- cooperite (platinum(II) sulfide), neutral Va_Pt, (001) biaxial strain ε = +1.5%, 32-atom cell, Pt-rich limit: WC (remark: doubtful: it includes the strain energy of another functional's geometry) E_form 2.18 eV
- orthorhombic CdLaCsTe3 (Cmcm), neutral Va_Cd, 36-atom simulation cell, with respect to the elemental phases: vdW-DF3-opt1 (remark: doubtful: it includes the strain energy of another functional's geometry) E_form 2.26 eV
- cubic ZnCuLaMg (F-43m), neutral Zn_Mg, 32-atom simulation cell, with respect to the elemental phases: PET-MAD-S 1.6 (machine-learned potential) E_form 0.22 eV
- tetragonal Al5RhZr (P4/mmm), neutral Rh_Zr, 28-atom simulation cell, with respect to the elemental phases: SevenNet-0 (machine-learned potential) E_form 0.46 eV